Computed values

Calculations on Cu2HgSiSe4 (space group Pmn21) with DFT (r2SCAN) yield an electron occupation of the 3d subshell per copper atom of 9.8, an occupied Cu 3d band centre relative to the VBM of -1.82 eV, an electron occupation of the 5d subshell per mercury atom of 10, an occupied Hg 5d band centre relative to the VBM of -7.30 eV, an electron occupation of the 3p subshell per silicon atom of 2.3 and an electron occupation of the 4p subshell per selenium atom of 4.7.
Calculations on Ca4U2O9 (space group P-3c1) with r2SCAN+U yield an enthalpy of formation of -3.45 eV/atom.
Calculations on YPdB4 (space group I4/mmm) with DFT (r2SCAN) yield an imaginary part of the interband dielectric function at 0.5 eV of 57, an imaginary part of the interband dielectric function at 0.75 eV of 40, an imaginary part of the interband dielectric function at 1 eV of 26, an imaginary part of the interband dielectric function at 1.25 eV of 21, an imaginary part of the interband dielectric function at 1.5 eV of 24 and an imaginary part of the interband dielectric function at 2 eV of 16.
Calculations on Na4VO4 (space group P-1) with r2SCAN+U yield an electron occupation of the 3d subshell per vanadium atom of 3.1, an occupied V 3d band centre relative to the VBM of -4.40 eV, an electron occupation of the 2p subshell per oxygen atom of 5.1 and an occupied O 2p band centre relative to the VBM of -4.34 eV.
With DFT (r2SCAN), we obtain for V2Ru3In (space group P4/mmm) an average Bader volume of V of 9.1 Å³, an average Bader volume of Ru of 17.5 Å³ and an average Bader volume of In of 16.1 Å³.
With DFT (r2SCAN), we obtain for ordered Cu7Ge0.5Si0.5 (space group Amm2) an electron occupation of the 3d subshell per copper atom of 9.8, a mean energy of the filled copper 3d states measured from the Fermi level of -3.18 eV, an electron occupation of the 4s subshell per germanium atom of 1.5, a mean energy of the filled germanium 4s states measured from the Fermi level of -9.27 eV, an electron occupation of the 4p subshell per germanium atom of 3.3 and a mean energy of the filled germanium 4p states measured from the Fermi level of -4.97 eV.
With DFT (r2SCAN), we obtain for K2PuHfO6 (space group Fm-3m) an energy separation to the next valence band of the same spin of 1.01 eV.
With DFT (r2SCAN), we obtain for Sc6NiGe2 (space group P-62m) a 400–700 nm absorption cross section per volume of a sphere in water in the small-particle limit of 16 μm²/μm³ and a 700–1350 nm absorption cross section per volume of a sphere in water in the small-particle limit of 6.8 μm²/μm³.
With DFT (r2SCAN), we obtain for YMgPt2Ge2 (space group P-3m1) a real part of the dielectric function at 633 nm of -2.7 and an ε2 at 633 nm of 10.
Calculations on RbTlCuBr4 (space group P21) with r2SCAN+U+rVV10 yield an EFG Vzz (Cu) of -14.2 ×10²¹ V/m², an EFG asymmetry parameter η at the Cu site of 0.15, a modulus of the copper nuclear quadrupole coupling e²Qq/h of 75.6 MHz and a frequency of the uppermost Cu NQR line of 38.0 MHz.
With r2SCAN+rVV10, we obtain for ReSbO2F8 (space group P21/c) an effective mass of electrons of 45.00 mₑ.
Calculations on C26H12N4S2 (space group P-1) with r2SCAN+rVV10 yield an EFG Vzz (S) of 18.8 ×10²¹ V/m², an EFG asymmetry parameter η at the S site of 0.93, a modulus of the sulfur nuclear quadrupole coupling e²Qq/h of 31.5 MHz and a frequency of the uppermost S NQR line of 17.9 MHz.